| Crystal | Symmetry | System | Theory | Result |
|---|---|---|---|---|
| MnCo | No. 221 | under biaxial strain of +1.2% in the (110) plane | DFT-HSE06 | electronic density of states near the Fermi level (within about 0.2 eV) 0.483 states/eV per atom; spin polarisation in the vicinity of the Fermi level -50.51 %; largest local magnetic moment (spin contribution) 3.975 μB |
| CaY2Cu | No. 123 | - | TM | electronic density of states near the Fermi level (within about 0.2 eV) 1.144 states/eV per atom; average vF 2.271 10⁵ m/s |
| Ta2MoSe4Te2 | No. 156 | under uniaxial strain of -1.2% in the [11-20] direction | rVV10 | electronic density of states near the Fermi level (within about 0.2 eV) 0.722 states/eV per atom; E_strain 1.229 meV/atom; uniaxial stress (+ tensile, − compressive) -1.408 GPa |
| Au2Pd2SnSb | R3m | - | rev-vdW-DF2 | electronic density of states near the Fermi level (within about 0.2 eV) 0.404 states/eV per atom |
| LaYGa2 | No. 38 | - | LAK | electronic density of states near the Fermi level (within about 0.2 eV) 0.620 states/eV per atom; average vF 2.713 10⁵ m/s |
| Ti2MoAl2 | Amm2 | - | DFT-r2SCAN | electronic density of states near the Fermi level (within about 0.2 eV) 0.679 states/eV per atom; direction-averaged ωp 3.550 eV; mean ρ0 × λ over crystal directions 13.74 10⁻¹⁶ Ω m² |
| CaMgAu2Sn | No. 119 | - | WC | electronic density of states near the Fermi level (within about 0.2 eV) 0.537 states/eV per atom |
| TaNb3CN3 | P4mm | - | DFT-r2SCAN | electronic density of states near the Fermi level (within about 0.2 eV) 0.390 states/eV per atom |